Calculated properties

r2SCAN+rVV10 predicts that Ag16CdGa8Al7Te32 (space group I-4) has a density ρ of 5.69 g/cm^3, an energy relative to the most stable decomposition products of 7 meV/atom, an atomisation energy per atom of 3.17 eV/atom and a total DOS at the Fermi energy of 0.18 per eV per atom.